low-density amorphous InGaZnO<sub>4</sub> (4.75 g/cm³), O atom (bonded to 1 Ga and 2 Zn; 3.98 Å from the defect) at interstitial H (charge -1; as a hydroxyl; nearest metals In at 2.5 Å, Zn at 2.7 Å, Zn at 2.7 Å, In at 3.6 Å and Ga at 3.6 Å); LAK on r²SCAN geometries (remark: such values missed their lab check; a learned potential made the glass; metals trap two of the electrons, and in HSE06 such forms are almost never as stable as charge +1); ¹⁷O quadrupole coupling C_Q (eQV_zz/h): 4.11 MHz
amorphous In-Zn mixed oxide with a molar In-to-Zn ratio of 2:1, O atom (bonded to 2 In and 2 Zn; 3.32 Å from the defect) at an O vacancy (charge +2; the missing O was bonded to 4 In; nearest metals In at 2.1 Å, In at 2.3 Å, In at 2.5 Å, In at 2.6 Å and In at 3.3 Å); r²SCAN (remark: such values missed their lab check; a learned potential made the glass); ¹⁷O quadrupole coupling C_Q (eQV_zz/h): 2.79 MHz; quadrupolar asymmetry parameter η<sub>Q</sub>: 0.60
amorphous In-Ga mixed oxide with a molar In-to-Ga ratio of 1:2, O atom (bonded to 2 In and 2 Ga at 1.89 to 2.32 Å), quenched structure 6, no defects; HSE06 on r²SCAN geometries (remark: such values missed their lab check; a learned potential made the glass); ¹⁷O quadrupole coupling C_Q (eQV_zz/h): -2.97 MHz
amorphous In-Ga mixed oxide with a molar In-to-Ga ratio of 3:1, O atom (bonded to 3 In and 1 Ga at 1.90 to 2.34 Å), quenched structure 6, no defects; HSE06 on r²SCAN geometries (remark: such values missed their lab check; a learned potential made the glass); ¹⁷O quadrupole coupling C_Q (eQV_zz/h): 1.94 MHz
am-Ga<sub>2</sub>O<sub>3</sub>, O atom (bonded to 3 Ga at 1.85 to 1.89 Å) (the lower in coupling of 2 such), quenched structure 8, no defects; r²SCAN (remark: such values missed their lab check; a learned potential made the glass); ¹⁷O quadrupole coupling C_Q (eQV_zz/h): 6.26 MHz; quadrupolar asymmetry parameter η<sub>Q</sub>: 0.39
amorphous Ga-Zn oxide (Ga:Zn = 2:1), O atom (bonded to 3 Ga; 3.93 Å from the defect) at an O vacancy (charge +2; the missing O was bonded to 2 Ga and 1 Zn; nearest metals Zn at 1.9 Å, Ga at 1.9 Å, Ga at 3.0 Å, Zn at 3.3 Å and Ga at 3.5 Å); LAK on r²SCAN geometries (remark: such values missed their lab check; a learned potential made the glass); ¹⁷O quadrupole coupling C_Q (eQV_zz/h): 4.65 MHz
amorphous In-Ga-Zn oxide (In:Ga:Zn = 2:1:2), O atom (bonded to 2 In and 1 Zn at 1.91 to 2.15 Å), defect-free, quenched sample 7; r²SCAN (remark: such values missed their lab check; a learned potential made the glass); ¹⁷O quadrupole coupling C_Q (eQV_zz/h): -5.20 MHz; quadrupolar asymmetry parameter η<sub>Q</sub>: 0.85
amorphous Ga-Zn mixed oxide with a molar Ga-to-Zn ratio of 1:1, O atom (bonded to 1 Ga and 2 Zn; 3.32 Å from the defect) at an O vacancy holding one H (charge -1; as H on metal; the missing O was bonded to 1 Ga and 3 Zn; nearest metals Ga at 1.8 Å, Zn at 2.6 Å, Zn at 2.6 Å, Zn at 2.7 Å and Ga at 2.8 Å); r²SCAN (remark: such values missed their lab check; a learned potential made the glass; metals trap two of the electrons; includes a lasting rearrangement of the glass); ¹⁷O quadrupole coupling C_Q (eQV_zz/h): 4.90 MHz; quadrupolar asymmetry parameter η<sub>Q</sub>: 0.43
amorphous Ga-Zn mixed oxide with a molar Ga-to-Zn ratio of 5:1, O atom (bonded to 3 Ga; 2.06 Å from the defect) at an O vacancy (charge +2; the missing O was bonded to 3 Ga; nearest metals Ga at 1.8 Å, Ga at 1.9 Å, Ga at 2.6 Å, Ga at 3.2 Å and Ga at 3.3 Å); r²SCAN (remark: such values missed their lab check; a learned potential made the glass; includes a lasting rearrangement of the glass); ¹⁷O quadrupole coupling C_Q (eQV_zz/h): 6.00 MHz; quadrupolar asymmetry parameter η<sub>Q</sub>: 0.40
non-crystalline In–Ga–Zn oxide with [In]:[Ga]:[Zn] = 1:4:1, O atom (bonded to 3 Ga and 1 Zn; 2.94 Å from the defect) at an O vacancy (charge +2; the missing O was bonded to 2 Ga and 1 Zn; nearest metals Ga at 2.3 Å, Zn at 2.4 Å, Ga at 2.6 Å, Ga at 3.5 Å and Ga at 3.6 Å); HSE06 on r²SCAN geometries (remark: such values missed their lab check; a learned potential made the glass); ¹⁷O quadrupole coupling C_Q (eQV_zz/h): 4.58 MHz
amorphous In-Zn mixed oxide with a molar In-to-Zn ratio of 1:1, O atom (bonded to 1 In and 3 Zn; 2.96 Å from the defect) at an O vacancy (charge 0; the missing O was bonded to 4 In; nearest metals In at 1.4 Å, In at 2.0 Å, In at 2.4 Å, In at 2.5 Å and Zn at 3.3 Å); HSE06 on r²SCAN geometries (remark: such values missed their lab check; a learned potential made the glass); ¹⁷O quadrupole coupling C_Q (eQV_zz/h): -2.07 MHz
amorphous In-Zn mixed oxide with a molar In-to-Zn ratio of 1:2, O atom (bonded to 2 In and 2 Zn; 3.95 Å from the defect) at an O vacancy holding two H (charge 0; as two H on metals; the missing O was bonded to 2 In and 2 Zn; nearest metals In at 2.1 Å, Zn at 2.2 Å, Zn at 2.4 Å, In at 2.8 Å and Zn at 3.0 Å); r²SCAN (remark: such values missed their lab check; a learned potential made the glass; includes a lasting rearrangement of the glass); ¹⁷O quadrupole coupling C_Q (eQV_zz/h): 1.38 MHz; quadrupolar asymmetry parameter η<sub>Q</sub>: 0.63